First-principles data

Q: What does a dielectric-dependent hybrid with spin–orbit coupling give for the SrZr₀.₂₅Hf₀.₇₅O₃/KNbO₃ heterojunction, strained to KNbO₃ (001)?
A: The VBO (first layer relative to the second layer) is -0.407 eV, the calculated energy gap of the first layer is 6.18 eV and the calculated energy gap of the second layer is 2.89 eV.

Task: estimate the a dielectric-dependent hybrid with spin–orbit coupling result for β-Al1.25Ga0.75O3/β-Al0.25Ga1.75O3 on β-Al1.25Ga0.75O3(−201) (remark: this method failed a lab check: barrier for holes).
Answer: VBO (first layer relative to the second layer) -0.288 eV

Task: estimate the a dielectric-dependent hybrid with spin–orbit coupling result for the β-Al₁.₅In₀.₅O₃/β-AlGaO₃ heterojunction, strained to β-Ga₂O₃ (2̄01) (remark: this method failed a lab check: barrier for holes).
Answer: VBO (first layer relative to the second layer) 0.129 eV

Q: What does HSE06 with spin–orbit coupling give for the CdS₀.₇₅Te₀.₂₅/In₀.₆₈₇₅Ga₀.₃₁₂₅As heterojunction, strained to Cd₀.₂₅Mg₀.₇₅Se (110)?
A: The VBO (first layer relative to the second layer) is -0.716 eV, the calculated energy gap of the first layer is 1.42 eV and the calculated energy gap of the second layer is 0.399 eV.

Q: What does HSE06 with spin–orbit coupling give for the In₀.₁₂₅Al₀.₃₁₂₅Ga₀.₅₆₂₅N/Al₀.₁₂₅Ga₀.₈₇₅N heterojunction, strained to GaN (0001) (remark: this method failed a lab check: barrier for holes)?
A: The VBO (first layer relative to the second layer) is 0.0866 eV.

Q: What does a dielectric-dependent hybrid with spin–orbit coupling give for the β-Al₀.₇₅Ga₁.₂₅O₃/β-AlIn₀.₂₅Ga₀.₇₅O₃ heterojunction, strained to β-Ga₂O₃ (010) (remark: this method failed a lab check: barrier for holes)?
A: The VBO (first layer relative to the second layer) is 0.0932 eV.

Task: estimate the HSE06 with spin–orbit coupling result for InAs/Hg0.125Zn0.375Cd0.5Se0.5625Te0.4375 on InAs(110).
Answer: VBO (first layer relative to the second layer) 0.298 eV, calculated energy gap of the first layer 0.300 eV and calculated energy gap of the second layer 1.14 eV

Q: What does HSE06 with spin–orbit coupling give for Zn0.625Mg0.375S0.9375Te0.0625/Al0.4375Ga0.5625As on GaAs(110)?
A: The VBO (first layer relative to the second layer) is -1.29 eV, the calculated energy gap of the first layer is 2.84 eV and the calculated energy gap of the second layer is 1.92 eV.

Q: What does a dielectric-dependent hybrid with spin–orbit coupling give for β-Al1.5Ga0.5O3/β-AlGaO3 on β-Al0.75Ga1.25O3(001) (remark: this method failed a lab check: barrier for holes)?
A: The VBO (first layer relative to the second layer) is -0.189 eV.

Q: What does HSE06 with spin–orbit coupling give for the Ge₀.₉₃₇₅Sn₀.₀₆₂₅/MgS₀.₁₂₅Se₀.₈₇₅ heterojunction, strained to In₀.₃₁₂₅Ga₀.₆₈₇₅As (110)?
A: The VBO (first layer relative to the second layer) is 2.65 eV, the calculated energy gap of the first layer is 0.181 eV and the calculated energy gap of the second layer is 3.58 eV.

Task: estimate the a dielectric-dependent hybrid with spin–orbit coupling result for NaTaO3/AgTa0.5Nb0.5O3 on SrTiO3(001).
Answer: VBO (first layer relative to the second layer) -1.11 eV, calculated energy gap of the first layer 4.45 eV and calculated energy gap of the second layer 2.64 eV

Task: estimate the a dielectric-dependent hybrid with spin–orbit coupling result for AgTaO3/NaSbO3 on SrTiO3(001).
Answer: VBO (first layer relative to the second layer) 1.32 eV, calculated energy gap of the first layer 3.28 eV and calculated energy gap of the second layer 3.31 eV

Q: What does a dielectric-dependent hybrid with spin–orbit coupling give for the KNbO₃/KTaO₃ heterojunction, strained to KNbO₃ (001)?
A: The VBO (first layer relative to the second layer) is 0.205 eV, the calculated energy gap of the first layer is 2.89 eV and the calculated energy gap of the second layer is 3.76 eV.

Task: estimate the HSE06 with spin–orbit coupling result for GaN/Al0.375Ga0.625N on GaN(10−10) (remark: this method failed a lab check: barrier for holes).
Answer: VBO (first layer relative to the second layer) 0.232 eV

Q: What does a dielectric-dependent hybrid with spin–orbit coupling give for the SrZr₀.₇₅Hf₀.₂₅O₃/KNbO₃ heterojunction, strained to SrZr₀.₇₅Hf₀.₂₅O₃ (001)?
A: The VBO (first layer relative to the second layer) is -0.795 eV, the calculated energy gap of the first layer is 6.03 eV and the calculated energy gap of the second layer is 2.69 eV.

Q: What does HSE06 with spin–orbit coupling give for CdS0.1875Se0.8125/InAs0.125P0.75Sb0.125 on GaSb(110)?
A: The VBO (first layer relative to the second layer) is -0.826 eV, the calculated energy gap of the first layer is 1.44 eV and the calculated energy gap of the second layer is 0.538 eV.